First-principles data

Formula  Functional  Remark  Mass per unit volume [g/cm3]  Elastic modulus [GPa]  Average number of nearest neighbors per cation  Average distance between bonded atoms [Å]  Formation energy [eV atom⁻¹]
amorphous IGZO (Zn:Ga:In = 60:28:12)  r²SCAN+rVV10  a learned potential made the glass  5.648  94.5  4.44  1.982  -1.72
amorphous IGZO (In:Ga:Zn = 50:45:5)  r²SCAN+rVV10  a learned potential made the glass  6.194  113  5.15  2.046  -1.88